Calculated properties

Au₂Pd₆Zr (C2/m, no. 12), (100) face, thickness t = 8.4 Å / HISS / calculated Eg 0.00 eV
tristrontium silicate (Sr₃SiO₅) (P4/ncc, no. 130), Se_O center (5-fold site), 1 of 20 replaced / SevenNet-0 (machine-learned potential) / substitutional energy 2.89 eV
AlVAc₂O₆ (Fm3̄m, no. 225) / HSE06 / largest on-site spin moment 1.817 μ_B
Ag4Cu (P4/nmm), (100) surface, 4.3 Å film / r2SCAN / N(E) within ~0.2 eV of EF 0.305 states/eV per atom
Sb₂Se₂Te (R3̄m, no. 166), P_Sb center, 1 of 14 replaced / HSE06 (remark: doubtful: it includes the strain energy of another functional's geometry) / substitutional energy 0.60 eV
D019 SnTi₃, Cd_Sn center, 1 of 6 replaced / r2SCAN / N(E) within ~0.4 eV of EF 1.078 states/eV per atom
beta-Co2As2O7 (C2/m), (110) surface, 14.9 Å film / PBEsol (remark: doubtful: the cells may differ in a second way, such as a distortion that only some of them made, so their differences needn't come from the stated change) / E_surf 0.57 J/m^2
SnCdK₂S₄ (I4̄2m, no. 121), (001) face, thickness t = 16.8 Å / PBEsol / calculated Eg 0.34 eV [measured: bulk SnCdK2S4 (monoclinic): band gap 2.2 eV]
RuMgAs (P6̄2m, no. 189) / HSE06 / N(E) within ~0.4 eV of EF 0.321 states/eV per atom
PdCo₃Ti₄ (R3̄m, no. 166) / vdW-DF-cx / N(E) within ~0.4 eV of EF 1.290 states/eV per atom / spin polarization around the Fermi energy 2.28 % / largest on-site spin moment 0.583 μ_B
CrK₂OF₅ (Cmcm, no. 63), S_F center (site 2 of 3), 10% S doping / r²SCAN+rVV10 / M_tot per cell 3 μ_B / largest on-site spin moment 1.031 μ_B
SrBa₃ (P6̄m2, no. 187) / HSE06 / calculated Eg 0.00 eV
Na₂CsH₃ (Immm, no. 71), Li_Na center, 1 of 18 replaced / mBEEF (remark: doubtful: it includes the strain energy of another functional's geometry) / substitutional energy -0.07 eV
GaRh₂LaGe (I4mm, no. 107), In_Ga center, 1 of 5 replaced / HSE06 / substitutional energy 0.98 eV
zinc blende beryllium selenide, Cr_Be center, 1 of 27 replaced / r2SCAN / M_tot per cell 4.001 μ_B / largest on-site spin moment 3.705 μ_B
MnFe2Pd3Ni3 (R32) / MACE-MPA-0 (machine-learned potential) / B0 152 GPa
Ga₄Ni₃RuY₂ (P4̄m2, no. 115), Ru_Y[0] center, periodic cell with 30 atoms / PBEsol / N(E) within ~0.4 eV of EF 0.594 states/eV per atom
rhombohedral perovskite lanthanum gallate, vanadium at the Ga position, 1 of 8 replaced / PBEsol / calculated largest energy gap near the Fermi level 2.670 eV / calculated gap between the highest occupied and lowest unoccupied levels 0.000 eV [measured: undoped LaGaO3 (orthorhombic perovskite, Pnma): band gap 4.4 eV]
In₇Y (Fm3̄m, no. 225) / LDA / N(E) within ~0.4 eV of EF 0.483 states/eV per atom
SrCu4Sn2 (I4/mcm), Ca substituting for Sr, 1 in 4 / HSE06 / N(E) within ~0.4 eV of EF 0.232 states/eV per atom
Na₂HOBr (P2₁/m, no. 11), (010) face, thickness t = 7.4 Å / r²SCAN+D4 / calculated Eg 4.36 eV
CaGa4 (I4/mmm), (100) surface, 6.5 Å film / HSE06 / calculated Eg 0.00 eV
SnAg₄La (F4̄3m, no. 216), Sn_Ag[0] center, 24-atom cell, chemical potentials of the pure elements / PBEsol / formation energy E_f 0.29 eV
TaO₂I (Cmcm, no. 63), atomically thin sheet, 1L / HSE06+D3 / average nearest-neighbor distance 2.204 angstrom / thickness excluding van der Waals radii 7.306 angstrom / unit-cell parameter a 3.769 angstrom / cell length b 3.837 angstrom